Crystal; Symmetry; System; Theory; Proportion of states on the magnetic ions at that gap's poorer edge [%]
K2NiAlO4; I-4, tetragonal; double counting: following, kelvin: 600; PBEsol+DMFT at 600 K; 50
CrO(PO4); P4/n; -; PBEsol+DMFT at 600 K; 65
spinel CoFe2O4; Fd-3m; -; PBEsol+DMFT at 600 K; 40
NiAlO2(OH)2; Pmc2_1, orthorhombic; double counting: following, kelvin: 600; PBEsol+DMFT at 600 K; 0.00
Ba2CrS4; Pnma, orthorhombic; double counting: following, bands: pbesol, kelvin: 600; PBEsol+DMFT at 600 K; 49
BaCrS3; P2_12_12_1, orthorhombic; double counting: following, bands: pbesol, kelvin: 600; PBEsol+DMFT at 600 K; 60
BaLa2MoO6; P21; double counting: following, bands: pbesol, kelvin: 600; PBEsol+DMFT at 600 K; 72
NiAl3O4(OH)4; P21; -; PBEsol+DMFT at 600 K; 47